Calculated properties

## KAgO [I4/mmm], neutral Ag vacancy
r²SCAN results
change in net magnetic moment per vacancy: 1 μB

## dolomite-type BaSn(BO3)2
r²SCAN results
EST(h⁺): 0.89 eV
energy of the self-trapped hole level above the valence band maximum: 2.29 eV

## tetragonal NaBO2 [I-42d, No. 122]
r²SCAN results
computed bandgap: 7.06 eV

## NaSbAsF7 [P1]
r²SCAN results
EST(h⁺): 1.75 eV
energy of the self-trapped hole level above the valence band maximum: 4.07 eV

## rhombohedral CaNdNi2 [R3m, No. 160]
r²SCAN results
remark: 4f moments left out; the magnetic order is undecided
magnetization M: 0.02 μB per atom

## 10^19.5 cm⁻³ P-doped CdTe from growth at 800 °C and anion share 0.2
Our DFT code (r2SCAN) results
log₁₀ of the hole density in cm⁻³: 19.50
acceptor ionization energy: 0.0498 eV
compensating charge density (log10 of the value in cm⁻³): 17.13
supersaturation Δμ: -0.0388 eV

## GdPd [Cmcm], (010) surface
RPBE results
remark: on (010), nearest to Pd
E_ads(dissociated N2, adjacent fragments, RPBE): -0.74 eV

## tetragonal Rh5AuGa4 [P4/mmm, No. 123]
GGA-PBEsol results
mean atomic volume: 13.8 Å³/atom

## crystal of ZnTe with phosphorus doping of 10^19.6 per cm³, thermally annealed at 400 °C following 1000 °C growth at anion share 0.33 under hydrogen at 10^0 bar
VASP (PBEsol with hybrid band edges) results
log₁₀ of the hole density in cm⁻³: 19.58
compensating charge density (log10 of the value in cm⁻³): 18.31
common logarithm of the solubility per cubic centimeter: 19.29
supersaturation Δμ: 0.156 eV

## hexagonal PmPdAs [P63/mmc, No. 194]
r²SCAN results
remark: 4f levels left out
computed bandgap: 0.00 eV

## tetragonal YPdAs [P4/nmm, No. 129]
r2SCAN+rVV10 results
formation energy per atom: -1.26 eV/atom

## trigonal AcGaGe [P-3m1, No. 164], (10-12) slab
r²SCAN results
work function Φ: 3.61 eV